* sinoite (disilicon dinitride oxide), oxygen divacancy (Vac(O)–Vac(O)), charge +1, spin 1/2, about Cs symmetry, nucleus: O with 2 Si at 1.63 to 1.64 Å, 3.61 Å from the atom with the most spin, mean of 2 alike: HSE06 (remark: this charge is never the stable one) isotropic part of the ¹⁷O hyperfine tensor -3.36 MHz, uniaxial hyperfine constant b of the oxygen-17 nucleus (A∥ = a + 2b) -0.36 MHz, ¹⁷O NQCC -5.60 MHz, quadrupolar asymmetry parameter ηQ 0.11, site spin magnetisation (Voronoi-cell integration) 0.002 electrons, Np↑ − Np↓ in the atom's PAW sphere 0.001 electrons
* alpha-quartz SiO2 (P3221), C on Si's site next to P on Si's site, charge 0, spin 1/2, about C1 symmetry, nucleus: O with 1 C at 1.35 Å and 1 Si at 1.62 Å, 1.35 Å from the atom with the most spin: PBEsol on HSE06 geometries (remark: this charge is never the stable one) isotropic part of the ¹⁷O hyperfine tensor -16.7 MHz, uniaxial hyperfine constant b of the oxygen-17 nucleus (A∥ = a + 2b) -16.1 MHz, ¹⁷O NQCC -8.96 MHz, site spin magnetisation (Voronoi-cell integration) 0.094 electrons
* bixbyite indium oxide, calcium at the indium position (Ca(In)), charge 0, spin 1/2, on the In site with 6 O at a mean 2.18 Å, about C1 symmetry, nucleus: O with 4 In at 2.12 to 2.25 Å, 2.71 Å from the atom with the most spin: r2SCAN on HSE06 geometries (remark: a lower, rearranged state exists; in a test radical the isotropic part was over 25% off the all-electron value) isotropic part of the ¹⁷O hyperfine tensor -12.0 MHz, uniaxial hyperfine constant b of the oxygen-17 nucleus (A∥ = a + 2b) -18.1 MHz
* hexagonal lanthanum oxide (P-3m1), oxygen divacancy (Vac(O)–Vac(O)), charge -3, spin 3/2, on the O site with 4 La at a mean 2.39 Å and the O site with 4 La at a mean 2.39 Å, about C2h symmetry, nucleus: O with 4 La at 2.31 to 2.42 Å, 2.4 Å from the atom with the most spin, mean of 4 alike: HSE06 (remark: the ground state is unsure) isotropic part of the ¹⁷O hyperfine tensor -1.23 MHz, uniaxial hyperfine constant b of the oxygen-17 nucleus (A∥ = a + 2b) 1.07 MHz, ¹⁷O NQCC 1.15 MHz, quadrupolar asymmetry parameter ηQ 0.68, site spin magnetisation (Voronoi-cell integration) 0.136 electrons, l = 0 projected spin population in the atom's PAW sphere 0.001 electrons
* magnesium oxide (Fm-3m), magnesium vacancy defect (Vac(Mg)), charge +2, spin 2, about D4h symmetry, nucleus: O with 5 Mg at 2.13 to 2.25 Å, with the most spin, mean of 4 alike: PBEsol on HSE06 geometries (remark: HSE06, which gave the structure, may spread the hole too far; not a gapped ground state in this method) isotropic part of the ¹⁷O hyperfine tensor -6.19 MHz, uniaxial hyperfine constant b of the oxygen-17 nucleus (A∥ = a + 2b) -15.4 MHz, ¹⁷O NQCC -7.02 MHz, site spin magnetisation (Voronoi-cell integration) 0.512 electrons
* HfO2 (Pca21), Al on Hf's site, charge +1, spin 1, about C1 symmetry, nucleus: O with 1 Al at 1.95 Å and 2 Hf at 2.05 to 2.20 Å, 2.42 Å from the atom with the most spin: PBEsol on HSE06 geometries (remark: a lower, rearranged state exists; the electron may be partly the host's own) isotropic part of the ¹⁷O hyperfine tensor -10.9 MHz, uniaxial hyperfine constant b of the oxygen-17 nucleus (A∥ = a + 2b) -14.0 MHz, ¹⁷O NQCC -1.94 MHz, site spin magnetisation (Voronoi-cell integration) 0.228 electrons
* HZO (Pc), titanium at the hafnium position (Ti(Hf)), polar orthorhombic phase, Hf and Zr in alternate (001) planes, charge +2, spin 1, about C1 symmetry, nucleus: O with 1 Ti at 1.90 Å, 1 Zr at 2.25 Å and 1 Hf at 2.53 Å, 2.75 Å from the atom with the most spin: r2SCAN on HSE06 geometries (remark: a lower, rearranged state exists; in a test radical the isotropic part was over 25% off the all-electron value) isotropic part of the ¹⁷O hyperfine tensor -35.7 MHz, uniaxial hyperfine constant b of the oxygen-17 nucleus (A∥ = a + 2b) -35.8 MHz
* wurtzite zinc oxide, vacancy–hydrogen complex (Vac(Zn)–H(i)), charge +1, spin 1, about Cs symmetry, nucleus: O with 3 Zn at 1.93 Å and 1 H at 2.20 Å, 3.34 Å from the atom with the most spin: r2SCAN on HSE06 geometries (remark: in a test radical the isotropic part was over 25% off the all-electron value) isotropic part of the ¹⁷O hyperfine tensor -7.64 MHz, uniaxial hyperfine constant b of the oxygen-17 nucleus (A∥ = a + 2b) -5.56 MHz
* baddeleyite (zirconia), interstitial nitrogen atom (N(i)), charge -2, spin 1/2, about C1 symmetry, nucleus: O with 3 Zr at 2.04 to 2.15 Å, 2.51 Å from the atom with the most spin: HSE06 (remark: this charge is never the stable one) isotropic part of the ¹⁷O hyperfine tensor -12.5 MHz, uniaxial hyperfine constant b of the oxygen-17 nucleus (A∥ = a + 2b) -7.27 MHz, site spin magnetisation (Voronoi-cell integration) 0.042 electrons, l = 0 projected spin population in the atom's PAW sphere 0.002 electrons, Np↑ − Np↓ in the atom's PAW sphere 0.034 electrons
* sapphire (alumina), vacancy–hydrogen complex (Vac(O)–H(i)), charge 0, spin 1/2, about C1 symmetry, nucleus: O with 4 Al at 1.80 to 2.02 Å, 2.02 Å from the atom with the most spin: PBEsol on HSE06 geometries (remark: this charge is never the stable one) isotropic part of the ¹⁷O hyperfine tensor -130 MHz, uniaxial hyperfine constant b of the oxygen-17 nucleus (A∥ = a + 2b) -10.2 MHz, ¹⁷O NQCC 1.97 MHz, site spin magnetisation (Voronoi-cell integration) 0.081 electrons
* ZrSiO4 (I41/amd), vacancy of Si, charge -3, spin 1/2, about Cs symmetry, nucleus: O with 2 Zr at 1.91 to 1.98 Å, 2.62 Å from the atom with the most spin: r2SCAN on HSE06 geometries (remark: this charge is never the stable one; in a test radical the isotropic part was over 25% off the all-electron value) isotropic part of the ¹⁷O hyperfine tensor -7.51 MHz, uniaxial hyperfine constant b of the oxygen-17 nucleus (A∥ = a + 2b) -3.81 MHz
* β-Ga2O3 (C2/m), N on O's site next to a vacancy of Ga, charge +3, spin 1/2, on the Ga site with 4 O at a mean 1.84 Å and the O site with 3 Ga at a mean 1.91 Å, about Cs symmetry, nucleus: O with 3 Ga at 1.86 to 1.92 Å, 3.89 Å from the atom with the most spin: DD-PBE0 on HSE06 geometries isotropic part of the ¹⁷O hyperfine tensor -7.69 MHz, uniaxial hyperfine constant b of the oxygen-17 nucleus (A∥ = a + 2b) -1.44 MHz, ¹⁷O NQCC 6.07 MHz, site spin magnetisation (Voronoi-cell integration) 0.008 electrons